{"compound": "monoclinic GaAg3La", "space_group": "Cm", "method": "r2SCAN", "formation energy [eV/atom]": -0.28}